{"formula": "α-Al2O3(1-102) after hydroxylation, with 4.1 OH/nm² in terminal and 4.1 OH/nm² in bridging positions", "case": "Al atom (in C2H6Al; bonded to 2 C, and to 2 O of the surface) of reacted AlMe3 (split into C2H6Al (on Al and O) and CH3 (on Al)), θ = 0.82 nm⁻²", "xc": "r²SCAN+rVV10", "remark": "other products may be lower", "smallest bond length d(Al–C) [Å]": 1.95, "longest Al–C bond length [Å]": 2.02, "shortest adsorbate–surface Al–O distance [Å]": 1.83, "longest Al–O(surf) bond length [Å]": 1.87, "z coordinate relative to the highest non-hydrogen atom of the slab without adsorbate [Å]": 0.3}